Calculated properties

Formula, Space group, Case, Method, Remark, Result
GeC, P63/mmc, -, rev-vdW-DF2, doubtful, directionally averaged hole effective mass (harmonic mean) 0.475 mₑ
AlInTe2, R-3m, uniaxial [11-20] strain of -2.4%, DFT-PBE, -, avg. transverse strain ε_T 0.842 %
Hf5Ti3N8, C2/m, +5.4% shear strain between [010] and [001], DFT-PBEsol, -, average DOS within approximately ±0.4 eV of the Fermi level 0.358 states/eV per atom; ΔE vs. the undeformed cell 16.92 meV/atom; shearing stress 9.527 GPa
NbWCSi, Pmm2, -, DFT (LDA), -, average volume per atom 13.2 A^3/atom